Computed values

amorphous SiO2 with 4.1 OH per nm², etch step (*O)SiF3 + H2O(g) → *OH + SiF3(OH)(g) (H2O breaking the last Si-O back bond; once the site has reacted with 2 HF), at a site where one Si atom starts bonded to F at 1.56, F at 1.57, F at 1.57, O at 1.60 Å, 1.45 nm² cell by r2SCAN+rVV10 (remark: one patch of a glass that a learned potential made; one site of one small amorphous model; the surface is metastable, as it has a lower form) → zero-point correction to the activation barrier (from the adsorbed state) -0.14 eV, zero-point correction to the transition-state energy (relative to the separated reactants) 0.00 eV, zero-point correction to the adsorption energy before reaction 0.14 eV, zero-point correction to the reaction energy (from the separated reactants to the separated products) 0.05 eV
otherwise chlorine-covered, 2×1-reconstructed (001) surface of silicon, reaction SiH3Cl(g) → SiH3* + Cl* (dissociative adsorption) at the two atoms of one dimer (bare Si and bare Si), 2.36 nm² supercell by r2SCAN+rVV10 → zero-point correction to the activation barrier (from the adsorbed state) -0.01 eV, zero-point correction to the transition-state energy (relative to the separated reactants) 0.02 eV, zero-point correction to the adsorption energy before reaction 0.03 eV, zero-point correction to the reaction energy (from the separated reactants to the product) 0.03 eV